Formula & Symmetry & System & Method & Magnetic moment [μB/atom] \\
\hline
Fe$_2$PtNi$_5$ & P4/mmm & - & r²SCAN & 1.3 \\
FeBr$_2$ & - & freestanding sheet, both in-plane lattice constants changed by +2% & r²SCAN & 1.3 \\